Simulation summary

Within r2SCAN+rVV10, a film of F-43m CdS (110) on Cmce Ba2PdF6 (100) is found to have a work of interfacial separation of 0.851 J m⁻², a minimum distance across the interface d_min of 2.26 Å and a dipole potential step across the interface of 1.50 eV. Within r2SCAN+rVV10, a film of P-4m2 AlInAs2 (001) [zincblende (100)] on I-4 ZnIn2Se4 (100) is found to have a work of interfacial separation of 0.602 J m⁻², a minimum distance across the interface d_min of 2.73 Å and a dipole potential step across the interface of -0.559 eV.